Computed values

compound	system	functional	remark	C_Q (e²qQ/h) of ¹¹⁵In [MHz]
a-In-Ga-O (cation ratio In:Ga = 1:2)	In atom (bonded to 5 O; to 6 O without the defect; 3.99 Å from the defect) at interstitial H (charge -1; as H on metal; nearest metals Ga at 1.6 Å, In at 1.9 Å, Ga at 2.9 Å, Ga at 3.3 Å and In at 3.6 Å)	HSE06 on r2SCAN geometries	such values missed their lab check, which had only other elements; a learned potential made the glass; usually not the lowest form at this charge	168